Calculated properties

* w-AlN, Hf_{Al}–Si_{Al}, charge -1, spin 1/2, about Cs symmetry, nucleus: Al with 4 N at 1.88 to 1.90 Å, 5.29 Å from the atom with the most spin, mean of 2 alike: PBEsol on HSE06 geometries quadrupole coupling eQVzz/h of ²⁷Al 1.67 MHz, net spin on the atom (in its Voronoi cell) 0.004 electrons